{"compound": "TlAu3Rb2", "space_group": "Pmma, No. 51", "method": "DFT (r2SCAN)", "ρ_calc [g/cm^3]": 9.00, "energy above the convex hull of competing phases [meV per atom]": -34, "energy of cohesion [eV/atom]": 2.64, "total DOS at the Fermi energy [per eV per atom]": 0.092}
{"compound": "La2IBr2", "space_group": "C2/m", "method": "HSEsol", "enthalpy of formation [eV/atom]": -1.69}
{"compound": "Ta2BaN4", "space_group": "Cmcm, No. 63", "method": "DFT (r2SCAN)", "calculated band gap [eV]": 0.61}
{"compound": "PbYNa", "space_group": "F-43m, No. 216", "method": "hybrid DFT (HSE06)", "calculated smallest valence-to-conduction band separation at the same k-point [eV]": 1.09}